Computed values

[HSEsol] (010)-oriented Y2ScAlN4 surface (space group C2/m), 6.5 Å thick film (remark: doubtful: the cells may differ in a second way, such as a distortion that only some of them made, so their differences needn't come from the stated change): electron affinity (EA) = 1.68 eV
[WC] (11-20)-oriented RbIrTe2 surface (space group R-3m), 10.3 Å thick film: electron affinity (EA) = 3.20 eV
[DFT (PBEsol)] RhTeCl, V_{Rh}^{×} center in a sheet, 36-atom simulation cell: electron affinity (EA) = 5.05 eV
[DFT (PBEsol)] In3BiSe (space group P21/m), (010) surface, 8.9 Å film: electron affinity (EA) = 4.12 eV